First-principles data

intermetallic Pt2NiCu3 in I41/amd, No. 141
functional: HSE06
average DOS within approximately ±0.4 eV of the Fermi level: 0.451 states/eV per atom

vanadium cadmium chloride V2CdCl6 in C2/m, No. 12
functional: rVV10
remark: not the ground state
maximum site-projected spin moment: 2.564 μB

As3Sb2TeY6 in P-1, No. 2
functional: HSE06
average DOS within approximately ±0.4 eV of the Fermi level: 0.179 states/eV per atom

intermetallic NbMnPt14 in P4/mmm, No. 123
functional: PBEsol
lattice constant a: 5.527 Å
c: 7.852 Å

intermetallic MgYAl4 in P-3m1, No. 164
functional: PBEsol
average DOS within approximately ±0.4 eV of the Fermi level: 0.464 states/eV per atom

zinc titanium nitride in I-42d, No. 122, C(N), 1 in 16
functional: HSE06
substitution energy: 4.10 eV

hafnium zirconium oxide Hf3ZrO in Pm-3m, No. 221
functional: LDA
average DOS within approximately ±0.4 eV of the Fermi level: 0.739 states/eV per atom

hafnium zinc nitride Hf2ZnN in R-3m, No. 166, (11-20)-oriented surface, 6.4 Å film
functional: r2SCAN
surface energy σ: 2.13 J/m²

strontium peroxide, slab model of the (100) surface, about 10 Å thick, with S for the outermost O
functional: HSE06
IP: 5.95 eV

intermetallic Hf2PdNi9 in P4/mmm, No. 123
functional: PBEsol
average DOS within approximately ±0.4 eV of the Fermi level: 1.112 states/eV per atom
near-EF spin polarization: -11.02 %
maximum site-projected spin moment: 0.221 μB

intermetallic Mg3Au2Zn4 in C2/m, No. 12, Cd(Zn) (next to 2 Au, 6 Mg and 2 Zn), 1 in 16
functional: HSE06
average DOS within approximately ±0.4 eV of the Fermi level: 0.221 states/eV per atom

HfTi7C2N2 in Pmm2, neutral Ti vacancy (site 2 of 5), 36-atom cell, from the pure elements
functional: PBEsol
ΔEf: 4.26 eV

intermetallic HfPtGa6 in R-3m, No. 166, Ta(Hf), 25% Ta
functional: PBEsol
average DOS within approximately ±0.4 eV of the Fermi level: 0.290 states/eV per atom

Ti2GaC MAX phase in P63/mmc, (10-10) surface, 13.2 Å film
functional: LDA
remark: doubtful: it includes the strain energy of another functional's geometry
surface energy σ: 2.98 J/m²

lanthanum copper oxide La2Cu2O5 in C2/m, No. 12
functional: r2SCAN
average distance d_avg from La to the 8 nearest atoms: 2.547 Å

hafnium titanium niobium nitride HfTi3Nb2N6 in P4/mmm, No. 123, Na(Hf), 1 in 4
functional: r2SCAN
average DOS within approximately ±0.4 eV of the Fermi level: 0.384 states/eV per atom

tungsten niobium chromium carbide WNbCr2C3 in Cm, No. 8
functional: PBEsol
cell volume per atom: 10.2 Å³ per atom

MgCdSSe in Cm
functional: HSE06
cell volume per atom: 25.8 Å³ per atom

intermetallic BaLaAu4, slab model of the (11-20) surface, about 7 Å thick (on the ordered crystal's own axes)
functional: r2SCAN
work function φ: 3.36 eV

Zr2SSeTe2 in Pm, sheet, 2 layers
functional: LDA
average DOS within approximately ±0.2 eV of the Fermi level: 0.196 states/eV per atom

intermetallic Ti2VSn in P4/mmm, No. 123, (110)-oriented surface, 11.7 Å film
functional: HSE06
remark: doubtful: it includes the strain energy of another functional's geometry
surface energy σ: 1.80 J/m²

ruthenium nickel silicide RuNiSi in Pnma, No. 62, (100)-oriented surface, 8.2 Å film
functional: PBEsol
average DOS within approximately ±0.2 eV of the Fermi level: 1.069 states/eV per atom

intermetallic SrHfPt in P4/nmm, No. 129, (100)-oriented surface, 7.0 Å film
functional: PBEsol
work function φ: 3.17 eV

intermetallic La2IrRh3Ga4 in C222, No. 21, Y(La), 1 in 6
functional: rMS-RPBEl
average DOS within approximately ±0.4 eV of the Fermi level: 0.482 states/eV per atom

Ge6Mo2NbSi2W in Imm2, No. 44
functional: SevenNet-l3i5 (machine-learned potential)
cell volume per atom: 15.1 Å³ per atom

Na2PS4Tl in I-42m, No. 121
functional: PET-OMat-S (machine-learned potential)
lowest q = 0 optical phonon frequency ν_opt (minus sign if imaginary): 32.57 cm-1

Cu8Ge2La4PSb5 in I-42m, No. 121
functional: r²SCAN+SOC
average DOS within approximately ±0.4 eV of the Fermi level: 0.207 states/eV per atom

GeNi3PtSi3 in R3, No. 146, neutral V(Si), 32-atom cell
functional: PBEsol
average DOS within approximately ±0.4 eV of the Fermi level: 0.381 states/eV per atom

francium zinc telluride Fr2Zn2Te3 in C2/m, No. 12, (010)-oriented surface, 11.2 Å film
functional: mBEEF
remark: doubtful: the cell's symmetry or starting geometry may have kept it from a lower structure
electron affinity: 2.48 eV

lanthanum cobalt nickel arsenide LaCoNiAs2 in I-4m2, No. 119
functional: HSE06
theoretical electronic band gap: 0.00 eV

intermetallic MnRe3Al2 in Amm2, No. 38
functional: HSE06
average DOS within approximately ±0.4 eV of the Fermi level: 0.429 states/eV per atom

Cl6KMgSb in P312, No. 149, (11-20)-oriented surface, 6.7 Å film
functional: HISS
theoretical direct gap Eg,dir: 5.281 eV